First-principles data

Formula & Symmetry & Case & Functional & Result \\
\hline
monoclinic CaPt₇Si₂Sr₂ & C2/m & barium substituting for strontium, 1 in 6 & DFT-r2SCAN & substitution energy 0.3 eV \\
TaNb4Ga3 & I4/mcm & (101) surface, 6.8 Å film & DFT-r2SCAN & calculated E_gap 0.0 eV \\